First-principles data

ωB97M-V//r²SCAN+rVV10 run on H-terminated Si(100)-(2×1), one H per dimer atom, etch step (*O)(*Si)(*SiH)SiH + H2O2(g) → (*O)(*Si)SiH(OH) + *SiH(OH) (H2O2 breaking the Si-Si dimer bond; O inserted in one of its back bonds), cell area 1.18 nm² (remark: not checked against measurements) finished: reaction energy (from the separated reactants to the product) = -5.84 eV